Simulation summary

PET-MAD-S 1.6 (machine-learned potential) predicts that W2MoN3 in P-62m has a ΔE_f of -0.28 eV atom⁻¹.